RbKOsO₂F₄ (Cm) by PBEsol -> formation energy per atom -2.06 eV per atom
ordered Cd₀.₄Hg₀.₆S₀.₂Te₀.₈ (Cm), neutral antisite Cd on the Hg sublattice (Cd_Hg) (site 2 of 3), supercell size: 30 atoms by HSE06 -> theoretical width of the largest electronic gap close to EF 0.320 eV, theoretical gap between the highest occupied and lowest unoccupied levels 0.320 eV
Hg₂ZnTe₃ (I4̄m2), (100) slab, film thickness 11.2 Å by PBEsol -> E_vac − E_CBM 4.23 eV
ordered Ge₀.₁₈₇₅Si₀.₈₁₂₅ (C2), neutral Si vacancy (V_Si) (site 4 of 7), supercell size: 48 atoms by PBEsol -> theoretical gap between the highest occupied and lowest unoccupied levels 0.000 eV
SrTcO₃ (Imma), neutral interstitial H atom (Hᵢ), supercell size: 30 atoms, reference: pure elements by r2SCAN -> formation energy 1.22 eV
Pt₅Au₄ (I4/mmm), (110) slab, film thickness 12.0 Å by PBEsol -> workfunction 5.61 eV
ordered YIr₂Ge₀.₅Si₁.₅ (P4̄m2), neutral Ir vacancy (V_Ir) (site 2 of 3), supercell size: 30 atoms by r2SCAN-L -> density of states N(E) averaged over approximately EF ± 0.4 eV 0.488 states/eV per atom
Sc₆RuGe₂ (P6̄2m), (101̄0) slab, film thickness 6.2 Å by PET-MAD-S 1.6 (machine-learned potential) -> γ_surf 1.31 J/m^2